Simulation summary

compound, theory, interfacial energy σ [J/m^2]
film of Dy on BeTe (001), DFT-r2SCAN, -1.38
ErAs on CdSe(10-10), DFT-r2SCAN, -0.581
film of Y3Ge5 on Ge (110), DFT-r2SCAN, 0.364
film of Zr5Si3 on BAs (110), DFT-r2SCAN, 0.727
Zr on Si(110), DFT-r2SCAN, -1.91
Au on BeTe(001), DFT-r2SCAN, 0.784
Cd on InAs(001), DFT-r2SCAN, 0.403
film of Zr5Si3 on GaSb (001), DFT-r2SCAN, 0.417
film of Er3Si5 on GaSb (001), DFT-r2SCAN, 0.456
film of PdCoO2 on InGaP2 (001), DFT-r2SCAN, -1.65
film of AuGa2 on CdSe (10-10), DFT-r2SCAN, 0.399
film of LaSi2 on BeTe (110), DFT-r2SCAN, -0.0822